According to PBEsol, arsenic on the silicon site (AsSi) (6-fold site) in trigonal TiTaSi in P31m (1 out of 9) has a substitution energy of 0.0 eV.
According to PBEsol, a neutral vacant tin site (VSn) in orthorhombic Ca$_3$SnF$_2$ in Cmcm (cell size N$_{atoms}$ = 24) (remark: doubtful: the moment doesn't fit the electron count, so bands are partly filled on this k-mesh) has a net spin moment of the cell of 1.851 μB and a largest spin moment on one atom of 0.039 μB.
At the r²SCAN level, sulfur on the phosphorus site (SP) (site 3 of 8) in monoclinic In$_2$GaAlP$_4$ in Pm (1 out of 16) shows a computed widest gap near the Fermi level of 1.152 eV and a computed gap between filled and empty levels of 0.000 eV. In the lab, undoped Al0.25Ga0.25In0.5P (alloy, F-43m) shows a band gap of 2.25 eV (disordered alloy, at direct-indirect crossover composition).
At the PBEsol level, Ag substituting for Cu in Co5Cu2 in R-3m (25% Ag) shows a lattice constant a of 2.499 Å, a lattice constant c of 43.11 Å, a mean distance from the doped site to its 12 nearest neighbours of 2.629 Å and a change in volume per atom of 4.080 %.
According to MACE-MPA-0 (machine-learned potential), Pb₂SSe₄Sn₄Te in Cmmm, orthorhombic has a volume of 29 Å³ per atom.
According to HSE06, a neutral vacant copper site (VCu) (site 3 of 3) in monoclinic TiCu$_3$O$_4$ in P2/m (cell size N$_{atoms}$ = 32) has a net spin moment of the cell of 3 μB and a largest spin moment on one atom of 0.767 μB.
According to r²SCAN, silicon on the germanium site (SiGe) in tetragonal Ni$_5$SnGe in P4/mmm (1 out of 4) (remark: doubtful: the average over energy may be far from the value at the Fermi level itself, and can even change the other way) has a density of states within about 0.4 eV of the Fermi level of 0.433 states/eV per atom.
At the r²SCAN level, indium on the niobium site (InNb) in rocksalt niobium carbide (1 out of 16) shows a lattice constant a of 4.500 Å, a mean distance from the doped site to its 6 nearest neighbours of 2.304 Å and a change in volume per atom of 1.228 %.